DFT results

TiMnSb [#129], (001) slab, 12.1 Å film / PBEsol / γ_surf 0.7 J/m²
Ru₂Ir₃Co₂ [#12], (100) slab, 13.0 Å film / PBEsol / γ_surf 2.9 J/m²
Tl2CdGeS4 [I-42m], (100) surface, 11.5 Å film / PET-MAD-S 1.6 (machine-learned potential) / γ_surf 0.2 J/m²
ordered Ga₀.₂Al₀.₈P₀.₂As₀.₈ [#44], (010) slab, 10.0 Å film / HSEsol (remark: doubtful: it includes the strain energy of another functional's geometry) / γ_surf 0.9 J/m²